DFT results

* Ti<sub>2</sub>AsPSe<sub>8</sub> (C2/m, No. 12): SevenNet-0 (machine-learned potential) (remark: doubtful: it includes the strain energy of another functional's geometry) mixing enthalpy with respect to P2/m TiAsSe<sub>4</sub> and P2/m TiPSe<sub>4</sub> 1.675 meV atom⁻¹